Calculated properties

[r2SCAN+U] Li2VF5·H2O (space group P-1): size of the O NMR quadrupolar coupling C_Q = 7.64 MHz, O NQR frequency ν_NQR (highest line) = 2.10 MHz
[r2SCAN] Ni9Ge2Sb (space group #123): size of the Sb NMR quadrupolar coupling C_Q = 42.6 MHz, Sb NQR frequency ν_NQR (highest line) = 12.8 MHz
[r2SCAN] Hf2IrN2 (space group I4/mmm): size of the N NMR quadrupolar coupling C_Q = 1.79 MHz, N NQR frequency ν_NQR (highest line) = 1.34 MHz
[r2SCAN+rVV10] C6H16N2O10Te2V2 (space group #2): size of the V NMR quadrupolar coupling C_Q = 3.69 MHz, V NQR frequency ν_NQR (highest line) = 0.706 MHz, principal EFG component V_zz at the Te site = -58.9 ×10²¹ V/m², asymmetry parameter of the electric field gradient at Te = 0.34
[r2SCAN] Au2MgSrGe (space group #44): size of the Mg NMR quadrupolar coupling C_Q = 1.98 MHz, Mg NQR frequency ν_NQR (highest line) = 0.550 MHz, principal EFG component V_zz at the Ge site = -10.6 ×10²¹ V/m², asymmetry parameter of the electric field gradient at Ge = 0.25, size of the Ge NMR quadrupolar coupling C_Q = 50.5 MHz, Ge NQR frequency ν_NQR (highest line) = 8.37 MHz
[r2SCAN] RbHgGaF6 (space group P312): size of the Ga NMR quadrupolar coupling C_Q = 1.81 MHz, Ga NQR frequency ν_NQR (highest line) = 0.906 MHz, principal EFG component V_zz at the F site = -7.62 ×10²¹ V/m², asymmetry parameter of the electric field gradient at F = 0.95
[r2SCAN] Th2Ta6O19 (space group P63/mcm): size of the Ta NMR quadrupolar coupling C_Q = 2386 MHz, Ta NQR frequency ν_NQR (highest line) = 500 MHz
[r2SCAN] La2Pt2In (space group Cmmm): size of the In NMR quadrupolar coupling C_Q = 254 MHz, In NQR frequency ν_NQR (highest line) = 41.9 MHz
[r2SCAN] HfPd6Cu2 (space group C2/m): size of the Cu NMR quadrupolar coupling C_Q = 11.9 MHz, Cu NQR frequency ν_NQR (highest line) = 6.20 MHz
[r2SCAN] CoY4Se2S (space group #10): size of the S NMR quadrupolar coupling C_Q = 2.40 MHz, S NQR frequency ν_NQR (highest line) = 1.38 MHz
[r2SCAN] CoSrN3 (space group #63): size of the Co NMR quadrupolar coupling C_Q = 19.2 MHz, Co NQR frequency ν_NQR (highest line) = 4.11 MHz
[r2SCAN] GaOF (space group #70): size of the O NMR quadrupolar coupling C_Q = 0.286 MHz, O NQR frequency ν_NQR (highest line) = 0.086 MHz, principal EFG component V_zz at the F site = 14.7 ×10²¹ V/m², asymmetry parameter of the electric field gradient at F = 0.09